VIr₂Te₃Se₃ in Cm, No. 8
functional: GGA-PBEsol
DOS within ~0.4 eV of EF: 0.520 states/eV per atom
DOS spin polarization near EF: 26.42 %
largest atomic spin magnetic moment: 1.120 Bohr magnetons
mixing energy relative to VIr₂Te₆ and VIr₂Se₆ in the C2/m structure: 18.23 meV/atom